formula; symmetry; theory; electronic density of states near the Fermi level (within about 0.2 eV) [states/eV per atom]
FeSc₂Si₂; Immm; TM; 0.623